Simulation summary

When tetragonal PbZrSr₂O₆ [P4/mmm] is calculated with MACE-MPA-0+D3(BJ) (machine-learned potential), the lowest optical phonon at the zone centre (negative if imaginary) is -183.3 cm⁻¹. When orthorhombic SnGe₂SiO₈ [Pmmm] is calculated with GGA-PBE, the lowest optical phonon at the zone centre (negative if imaginary) is 107.5 cm⁻¹. When HfTaNb2N4 [P2/m] is calculated with PET-OMat-S (machine-learned potential), the lowest optical phonon at the zone centre (negative if imaginary) is -184.2 cm⁻¹. When trigonal MoWSe₂Te₂ [P3m1] (ε_biax = +2.25% in the (0001) plane) is calculated with r²SCAN+rVV10, the lowest optical phonon at the zone centre (negative if imaginary) is 14.65 cm⁻¹. We ran MACE-MPA-0 (machine-learned potential) on orthorhombic Sn₃Ag₁₂Sb [Pmm2] and found that its lowest optical phonon at the zone centre (negative if imaginary) is 35.73 cm⁻¹. When cubic WMg₃S₆ [Fm3̄m] is calculated with PET-MAD-S 1.6 (machine-learned potential), the lowest optical phonon at the zone centre (negative if imaginary) is -215.0 cm⁻¹. When orthorhombic SnSi₃O₈ [Immm] is calculated with GGA-PBEsol (remark: doubtful), the lowest optical phonon at the zone centre (negative if imaginary) is 121.4 cm⁻¹. When orthorhombic Al₃Cu₂Pt [Fmm2] is calculated with MACE-MPA-0 (machine-learned potential), the lowest optical phonon at the zone centre (negative if imaginary) is 35.92 cm⁻¹. When orthorhombic AuLiS₂ [Pnnm] is calculated with GGA-PBEsol (remark: doubtful), the lowest optical phonon at the zone centre (negative if imaginary) is -42.54 cm⁻¹. When monoclinic Ni₃Pd₂CoFe₂ [C2/m] is calculated with SevenNet-0 (machine-learned potential), the lowest optical phonon at the zone centre (negative if imaginary) is 38.14 cm⁻¹. When cubic IrMgPb₂O₆ [Fm3̄m] is calculated with MACE-MPA-0 (machine-learned potential), the lowest optical phonon at the zone centre (negative if imaginary) is -162.2 cm⁻¹. We ran PET-MAD-S 1.6 (machine-learned potential) on tetragonal Sc₂SnS₂Te₂ [I4̄m2] and found that its lowest optical phonon at the zone centre (negative if imaginary) is -190.6 cm⁻¹. We ran PBE+D3 on trigonal zinc germanium nitride [P3m1] and found that its lowest optical phonon at the zone centre (negative if imaginary) is 115.9 cm⁻¹. We ran PET-MAD-S 1.6 (machine-learned potential) on orthorhombic Ge₂SiC [Pmm2] (remark: doubtful: it relaxed to a cell whose proportions differ from the given one's by over 8%) and found that its lowest optical phonon at the zone centre (negative if imaginary) is 145.6 cm⁻¹. When tetragonal CSi₃ [P4̄m2] (pressurized to 9 GPa) is calculated with PET-OMAD-S (machine-learned potential), the lowest optical phonon at the zone centre (negative if imaginary) is 202.7 cm⁻¹. When orthorhombic AlGa₂As₃ [Imm2] (ε_biax = +2% in the (001) plane) is calculated with GFN1-xTB (tight binding), the lowest optical phonon at the zone centre (negative if imaginary) is 63.66 cm⁻¹.